Mg4CdZnS6 (magnesium cadmium zinc sulfide) (P2/m), at 8 GPa
functional: optB86b-vdW
m_h* (harmonic average over directions): 0.712 m_e

UNi2In intermetallic (Fm-3m)
functional: BEEF-vdW
cell volume per atom: 17.3 Å3/atom

AgGaSe2 (silver gallium selenide) (P42/m), on the lattice of AuGaSe2
functional: HSE06 hybrid DFT
theoretical electronic band gap: 3.42 eV
lab value: unstrained AgGaSe2 (I-42d): band gap 1.83 eV

ordered AlTe0.5Se0.25S0.25 (R3m)
functional: DFT-LDA
cell volume per atom: 25.9 Å3/atom